Computed values

Compound & Space group & Case & Theory & Remark & Result \\
\hline
AlNbO4 & P-4m2 & - & DFT-PBEsol & doubtful & me* 0.70 m_0 \\
Cd₆Se₅Te & R3 & uniaxial strain ∥ [0001]: +1% & r²SCAN+D3(BJ) & - & me* 0.10 m_0 \\
K2Na3NiO4 & Pmn21 & - & PBE+U & - & a-axis lattice constant 7.618 Å; lattice parameter b 7.238 Å; lattice parameter c 5.949 Å \\
SrBaZr2O6 & Pmm2 & - & DFT-PBEsol & - & me* 0.57 m_0 \\
yttrium(III) iodide & - & two-dimensional crystal, using the SbI₃ cell parameters & DFT (LDA) & - & hole eff. mass (directional harmonic avg.) 0.424 m_0 \\
Pt₄S₅Te₂Se & - & two-dimensional crystal, using the Sn₄S₅Te₂Se cell parameters & HSE03 & doubtful & electron affinity (EA) 4.3 eV \\
hexagonal yttrium orthoaluminate & P6₃/mmc & - & HSE06@PBE & - & calculated minimum direct band gap 5.766 eV \\
H2HgSnO4 & Pmc21 & +1% biaxial strain in the (001) plane & DFT-PBEsol & - & E(ε) − E(0) 0.934 meV atom⁻¹; average in-plane normal stress (+ tensile, − compressive) 1.591 GPa \\
Zn₃Mg₂O₅ & Imm2 & - & PW91 & - & me* 0.25 m_0 \\
rock salt scandium arsenide & Fm3̄m & - & DFT-PBE & - & near-Fermi-level density of states (DOS, window half-width ≈ 0.2 eV) 0.136 states/eV per atom; Drude plasma energy ħω_p averaged over directions 3.106 eV; directionally averaged resistivity–mean free path product 37.84 10⁻¹⁶ Ω m² \\
CoTiLa₂O₆ & Fm3̄m & pressure: 4 GPa & DFT-r2SCAN & - & volume 12 Å3/atom \\
GaIn₄P₂Sb₃ & R3m & uniaxial strain ∥ [0001]: +0.8% & PET-OMat-S (machine-learned potential) & - & E(ε) − E(0) 0.445 meV atom⁻¹; uniaxial stress (tension positive) 0.585 GPa \\
Sn₂Cu₃Ni₃ & Pmm2 & uniaxial strain ∥ [001]: +0.5% & MACE-MPA-0 (machine-learned potential) & - & E(ε) − E(0) 0.122 meV atom⁻¹; uniaxial stress (tension positive) 0.580 GPa \\
CsAgMgSe2 & P-4m2 & - & PET-OMat-S+D3(BJ) (machine-learned potential) & - & volume 31 Å3/atom \\
Mg3Zn3S5Te & P3m1 & - & DFT (LDA) & - & calculated energy band gap 0.3 eV \\
RuNbTiHfN₄ & P2/m & - & DFT-PBEsol & - & crystal density 9.629 g/cm^3; average distance from each atom to its closest neighbor 2.149 Å; a-axis lattice constant 5.219 Å; lattice parameter b 3.120 Å; lattice parameter c 5.359 Å; β angle of the conventional unit cell 109.7 degrees \\